{"compound": "gaseous Zr(NMe2)3(OSiH3)⁻", "system": "doublet, anion of: tris(dimethylamido)(siloxo)zirconium", "method": "ωB97X-D3(BJ)", "remark": "the ion is at best metastable", "Hirshfeld charge on the Zr atom [e]": 0.53, "least positive Hirshfeld charge on one dimethylamido ligand [e]": -0.37, "most positive Hirshfeld charge on one dimethylamido ligand [e]": -0.35, "Hirshfeld charge on the siloxo ligand [e]": -0.48, "Hirshfeld spin population on the Zr atom": 0.76, "Hirshfeld spin population on each dimethylamido ligand": 0.07}